DFT results

HSE06@PBE gives the (11-20) surface of CdPbSTe [R3m] (4.2 Å film) an electron affinity χ of 3.18 eV. PET-OMAD-S+D3(BJ) (machine-learned potential) gives a neutral Al interstitial in Al4P3Sb [Cm] (32-atom cell, from the pure elements) an E_form of 2.04 eV. PBEsol predicts that a Zn-on-B substitution in BAl3As4 [Amm2] (1-in-4 replacement) has a unit cell dimension a of 3.886 Å, a lattice parameter b of 7.752 Å, a unit cell dimension c of 11.13 Å, an average nearest-neighbor distance at the 4-coordinate dopant site of 2.494 Å and a relative change in volume per atom of 2.189 %. PBE predicts that the (11-20) surface of Ca2F3Cl [R3m] (3.9 Å film) has an E_vac − E_VBM of 7.06 eV. PBE predicts that lanthanum lutetium oxide [P3m1, #156] has an ε_s of 23.6. As measured, LaLuO3 (perovskite, Pnma) has a static permittivity of 22 (single crystal). SevenNet-l3i5 (machine-learned potential) predicts that In2Ga4PSbAs4 [Pm, #6] has a V/N of 26.1 Å3/atom. LDA predicts that the Sb_Ge defect in Si2CGe [P-4m2, #115] (site fraction 1/8) has a density of states N(E) averaged over approximately E_F ± 0.4 eV of 0.155 states/eV per atom. HSE03 gives FeAlGaF9 [P3m1] a largest on-site spin moment of 4.392 Bohr magnetons. PBE predicts that a neutral Ru-on-Ni antisite in RuNiGe4 [R-3m] (24-atom cell) has an average nearest-neighbor outward relaxation at the defect site of 0.044 Å and a maximum displacement of a host atom from its unrelaxed position of 0.047 Å. PBEsol predicts that the (001) surface of Cd3SSe2 [Immm] (17.7 Å film) has a work function Φ of 4.96 eV. PBE gives Mg4ZnO5(001) surface [Immm, #71] (film thickness 22.6 Å) an electron affinity χ of 2.81 eV. SevenNet-l3i5 (machine-learned potential) gives the (100) surface of HfZrO4 [Pmmn] (3.6 Å film) a surface energy γ of 0.81 J/m^2. PBEsol gives the (10-10) surface of K2Sb2HfS6 [P-3] (11.7 Å film) an average nearest-neighbor distance of 2.590 Å, an extent of the slab's atomic coordinates along the surface normal of 10.07 Å and a minimum interatomic distance of 2.391 Å. HSE06@PBE predicts that rock-salt cesium chloride(001) surface [Fm-3m, #225] (film thickness 3.4 Å) has an electron affinity χ of 1.04 eV. SevenNet-l3i5 (machine-learned potential) gives hcp palladium(10-10) surface (film thickness 4.7 Å) a surface energy γ of 1.15 J/m^2. Experimentally, Pd (fcc, Fm-3m) has a mean surface energy of 2.1 J/m². PBEsol predicts that Ta2WSi6(001) surface [C222, #21] (film thickness 19.6 Å) has an average nearest-neighbor distance of 2.545 Å, an extent of the slab's atomic coordinates along the surface normal of 17.50 Å and a minimum interatomic distance of 2.509 Å. r²SCAN predicts that the Zn_In defect in InAlSb2 [P3m1, #156] (25% Zn doping) has a unit cell dimension a of 4.415 Å, a unit cell dimension c of 7.400 Å, an average nearest-neighbor distance at the 4-coordinate dopant site of 2.641 Å and a relative change in volume per atom of -3.250 %. r2SCAN+D3(BJ) predicts that the neutral V_Ga defect (site 4 of 4) in Ga2SeS [P-3m1, #164] (48-site supercell) has a computed largest eigenvalue gap in the neighborhood of the Fermi level of 0.619 eV and a computed HOMO-LUMO energy gap ΔE_HL of 0.000 eV. LAK gives the neutral V_Mn defect in LiNbO3-type TiMnO3 (vs. pure elements, 40 atoms/cell) (remark: doubtful: it includes the strain energy of another functional's geometry) an E_form of 2.76 eV. PBEsol gives Cr4Fe3RuN2 [I4/mmm, #139] (remark: doubtful) a net magnetization of 0.26 μB/atom. PET-OMAD-S (machine-learned potential) gives a neutral B interstitial in Li2PbIn [P4/mmm] (32-atom cell, from the pure elements) an E_form of 2.56 eV. r²SCAN gives Pd2SiGe(010) surface [Pmc2_1, #26] (film thickness 18.5 Å) an average nearest-neighbor distance of 2.451 Å, an extent of the slab's atomic coordinates along the surface normal of 17.42 Å and a minimum interatomic distance of 2.361 Å. PBEsol gives Sc5InN6 [P2/m] a computed largest eigenvalue gap in the neighborhood of the Fermi level of 0.468 eV and a computed HOMO-LUMO energy gap ΔE_HL of 0.468 eV. PBE predicts that ZrWCS [P-6m2, #187] has a density of states N(E) averaged over approximately E_F ± 0.4 eV of 0.422 states/eV per atom.